DFT results

GaInNSb [P3m1] by rVV10 → lattice parameter along the a axis 3.311 Å, cell length c 26.71 Å, calculated density 6.291 g cm⁻³, average nearest-neighbor distance ⟨d_NN⟩ 2.450 Å, d_min(Sb–first shell) 2.748 Å, largest Sb–ligand distance in the first coordination shell 3.817 Å
ZrCuSi2 [P4/nmm], -2% biaxial strain in the (001) plane by LDA (VWN) → DOS near E_F (about ±0.2 eV) 0.389 states/eV per atom
monoclinic manganese iron germanide (MnFeGe2) [P21, #4], -1.6% uniaxial strain parallel to [100] by DFT-PBE → largest Mn–ligand distance in the first coordination shell 2.904 Å, mean lateral strain ε_lat 0.417 %
rhombohedral KBe2BO3F2 [R32, #155], -0.8% uniaxial strain parallel to [11-20] by PET-OMat-S (machine-learned potential) → E_strain 0.506 meV/atom, stress along the uniaxial loading direction (positive for tension) -1.581 GPa
SrFeNO2 [P4/mmm], +1% biaxial strain in the (001) plane by DFT-PBE → lattice parameter along the a axis 4.037 Å, cell length c 3.575 Å, calculated density 5.401 g cm⁻³, average nearest-neighbor distance ⟨d_NN⟩ 2.062 Å, d_min(N–first shell) 1.788 Å, largest N–ligand distance in the first coordination shell 1.788 Å
hexagonal Hf2N2S [P63/mmc, #194] by DFT-PBEsol → min. optical phonon freq. at Γ (imag. as negative) 53.46 cm⁻¹, ε_∞ (isotropic average) 8.878, directionally averaged long-wavelength refractive index 2.979
cubic CsKAgScCl6 [F-43m, #216] by DFT (r2SCAN) → enthalpy of formation -2.05 eV atom⁻¹
Hf2ZrSe6, sheet by GLLB-SC → directionally averaged hole effective mass (harmonic mean) 0.209 m_e
orthorhombic barium cadmium sulfide (BaCd2S3) [Cmmm, #65], at 2 gigapascals by RPBE (remark: doubtful: so small a gap may close between the k-points) → calculated energy band gap 0.09 eV
cubic Hf3GeO8 [P-43m, #215], +2% biaxial strain in (111), no Poisson relaxation by SevenNet-l3i5 (machine-learned potential) → E_strain 13.18 meV/atom, mean in-plane normal stress in the tension-positive convention 9.239 GPa
Sc2Au2O3Se3 [C2], +0.5% uniaxial strain along [100] by DFT-PBEsol (remark: doubtful: the gap is so narrow that the bands may be crossed or inverted) → calculated energy band gap 0.04 eV
tetragonal tantalum niobium antimonide (Ta5NbSb2) [P-4m2, #115], ε_biax = -1% in the (001) plane by PET-OMAD-S (machine-learned potential) → E_strain 4.532 meV/atom, mean in-plane normal stress in the tension-positive convention -4.052 GPa